Computed values

r2SCAN+rVV10 run on clean W(110), tetrakis(dimethylamido)hafnium adsorbed on a full inhibitor layer of C6H6 (bound by C6H6 → C6H5* + ½ H2; 2.7 per nm²), less one molecule per cell,, slab cell with a surface area of 1.48 nm² finished: shortest distance from the molecule's N to the surface's W = 2.27 Å, height of the precursor's Hf above the undisturbed layer's top heavy atom = 1.2 Å, net Bader charge of the adsorbed molecule = -0.09 e